[PBEsol] Ag, (111) facet, film 4.7 angstroms in thickness (remark: doubtful): near-Fermi-level density of states (DOS, window half-width ≈ 0.2 eV) = 0.303 states/eV per atom
[PBEsol] Nb, (111) facet, film 17.9 angstroms in thickness (remark: doubtful): near-Fermi-level density of states (DOS, window half-width ≈ 0.2 eV) = 1.360 states/eV per atom
[r2SCAN] CsCl-type BeNi, (110) facet, film 9.1 angstroms in thickness: near-Fermi-level density of states (DOS, window half-width ≈ 0.2 eV) = 0.398 states/eV per atom
[PBEsol] PtPdSi (I-4m2), (100) surface, 6.0 Å film: near-Fermi-level density of states (DOS, window half-width ≈ 0.2 eV) = 0.210 states/eV per atom
[PBE] CdI2-type PdTe2, (10-10) facet, film 14.0 angstroms in thickness: near-Fermi-level density of states (DOS, window half-width ≈ 0.2 eV) = 0.382 states/eV per atom
[PBEsol] pseudobrookite-type Ti3O5, (001) facet, film 14.9 angstroms in thickness: near-Fermi-level density of states (DOS, window half-width ≈ 0.2 eV) = 0.498 states/eV per atom, highest spin moment of any atom = 0.000 μB
[PBE] CrSb2 (Pnnm), (010) surface, 13.8 Å film (remark: not the ground state): near-Fermi-level density of states (DOS, window half-width ≈ 0.2 eV) = 0.590 states/eV per atom, spin polarisation near the Fermi level = 34.30 %, highest spin moment of any atom = 3.283 μB
[PBEsol] AcH2 (Fm-3m, no. 225), (111) facet, film 13.5 angstroms in thickness: near-Fermi-level density of states (DOS, window half-width ≈ 0.2 eV) = 0.328 states/eV per atom
[PBEsol] TiW2 (Fmmm), (100) surface, 6.3 Å film: near-Fermi-level density of states (DOS, window half-width ≈ 0.2 eV) = 1.307 states/eV per atom
[PBE] PdPt3 (Pm-3m), (111) surface, 11.4 Å film: near-Fermi-level density of states (DOS, window half-width ≈ 0.2 eV) = 2.001 states/eV per atom
[vdW-DF-C09] 2H-TaS2 (P63/mmc), sheet, 1 layer: near-Fermi-level density of states (DOS, window half-width ≈ 0.2 eV) = 0.757 states/eV per atom
[PBE] La2Cu2Cd (Cmmm), (100) surface, 6.5 Å film: near-Fermi-level density of states (DOS, window half-width ≈ 0.2 eV) = 1.149 states/eV per atom
[PBE+D3(BJ)] WMoAs2I2 (Pm, no. 6), 2D sheet, layer number N = 1: near-Fermi-level density of states (DOS, window half-width ≈ 0.2 eV) = 0.426 states/eV per atom
[PBE] cuprostibite (Cu2Sb), (001) facet, film 18.4 angstroms in thickness (remark: doubtful): near-Fermi-level density of states (DOS, window half-width ≈ 0.2 eV) = 0.383 states/eV per atom
[LDA] NbPS (Immm, no. 71), (001) facet, film 6.0 angstroms in thickness: near-Fermi-level density of states (DOS, window half-width ≈ 0.2 eV) = 0.494 states/eV per atom
[r2SCAN] TiTaSi4 (F222, no. 22), (110) facet, film 4.1 angstroms in thickness (remark: doubtful): near-Fermi-level density of states (DOS, window half-width ≈ 0.2 eV) = 0.627 states/eV per atom
[PBEsol] MnP-type IrSi (Pnma): near-Fermi-level density of states (DOS, window half-width ≈ 0.2 eV) = 0.400 states/eV per atom
[vdW-DF-cx] Pd3Ni (C2/c, no. 15): near-Fermi-level density of states (DOS, window half-width ≈ 0.2 eV) = 1.699 states/eV per atom, spin polarisation near the Fermi level = -56.37 %, highest spin moment of any atom = 0.890 μB
[LDA] TiO (P-6m2, no. 187), (11-20) facet, film 8.4 angstroms in thickness: near-Fermi-level density of states (DOS, window half-width ≈ 0.2 eV) = 0.767 states/eV per atom
[PBE] ZrTiGeSi3 (C2, no. 5): near-Fermi-level density of states (DOS, window half-width ≈ 0.2 eV) = 0.353 states/eV per atom
[PW91] ZrTiC (R3m, no. 160), (11-20) facet, film 8.0 angstroms in thickness: near-Fermi-level density of states (DOS, window half-width ≈ 0.2 eV) = 0.887 states/eV per atom
[PBE] Heusler TiFe2Sn, (110) facet, film 10.5 angstroms in thickness (remark: doubtful): near-Fermi-level density of states (DOS, window half-width ≈ 0.2 eV) = 0.985 states/eV per atom
[r2SCAN] TiSi, (100) film, about 11 Å thick, with Hf for the outermost Ti (remark: doubtful): near-Fermi-level density of states (DOS, window half-width ≈ 0.2 eV) = 0.481 states/eV per atom
[PBEsol] TaCr2 (P63/mmc), (10-10) surface, 4.2 Å film (remark: doubtful): near-Fermi-level density of states (DOS, window half-width ≈ 0.2 eV) = 1.593 states/eV per atom
[PBE] LiMg2Sn (Cm, no. 8), (010) facet, film 5.0 angstroms in thickness: near-Fermi-level density of states (DOS, window half-width ≈ 0.2 eV) = 0.492 states/eV per atom
[LDA] NiSi, (001)-oriented film, ≈11 Å thick, Ni → Pt substitution at the outermost Ni sites: near-Fermi-level density of states (DOS, window half-width ≈ 0.2 eV) = 0.324 states/eV per atom
[PBEsol] CuAuSn (I4/mmm, no. 139), (001) facet, film 19.2 angstroms in thickness (remark: doubtful): near-Fermi-level density of states (DOS, window half-width ≈ 0.2 eV) = 0.347 states/eV per atom
[LDA] TiSnS2Se2 (Cm, no. 8): near-Fermi-level density of states (DOS, window half-width ≈ 0.2 eV) = 0.269 states/eV per atom
[PBE] HfZrCN (P4/mmm, no. 123), (110) facet, film 4.6 angstroms in thickness: near-Fermi-level density of states (DOS, window half-width ≈ 0.2 eV) = 0.309 states/eV per atom
[PBE] rock-salt HfN (Fm-3m), (001) surface, 11.3 Å film: near-Fermi-level density of states (DOS, window half-width ≈ 0.2 eV) = 0.322 states/eV per atom
[r2SCAN+SOC] ThCu2Si2 (P4/nmm, no. 129), (100) facet, film 6.1 angstroms in thickness: near-Fermi-level density of states (DOS, window half-width ≈ 0.2 eV) = 0.611 states/eV per atom
[PBE] TiNbC2 (R-3m), (10-10) surface, 4.5 Å film: near-Fermi-level density of states (DOS, window half-width ≈ 0.2 eV) = 0.714 states/eV per atom